an O vacancy near the interface of amorphous HfO2 on monolayer WSe2, 1.5 Å into the amorphous HfO2 from interface 2, at a site bonded to 3 Hf / HSE06+D3(BJ) (remark: one site in one model; one charge is only metastable; a nearby site is lower; a lower state of another sort isn't counted; a lower structure may be missing; this method missed its lab check) / (+2/+1) charge transition level above the VBM of monolayer WSe2: 1.81 eV / transition level below conduction band of monolayer WSe2 (+2/+1): -0.06 eV / (+2/+1) charge transition level above the VBM of amorphous HfO2: 4.10 eV / CTL (+2/+1) depth below the a-HfO2 CBM: 1.46 eV